Simulation summary

According to r2SCAN, ordered ZnSi₀.₅Ge₀.₅P₂ (I-4) (remark: doubtful: it includes the strain energy of another functional's geometry) has a ΔH_mix relative to ZnGeP₂ (I-42d) and ZnSiP₂ (I-42d) of 0.242 meV/atom.